DFT results

CsCl-type TiBe by r²SCAN, from the elastic constants -> longitudinal elastic wave velocity of the polycrystalline aggregate 8.00 km s⁻¹, shear-wave speed in the polycrystal 4.69 km s⁻¹, Debye temperature θ_D calculated from elastic constants 654 K
YbPdH3 (Pm-3m) by r2SCAN -> D_calc 9.32 g/cc, energy above the convex hull of competing phases 12 meV atom⁻¹, cohesive energy 3.19 eV per atom, density of states at the Fermi level 0.26 per eV per atom
La2GeI2 (R-3m) by HSE06+D3 -> net magnetic moment μ 0.00 μB per atom
Cs6CdC48 (P2/m) by PBEsol -> mean atomic volume 14.0 Å^3/atom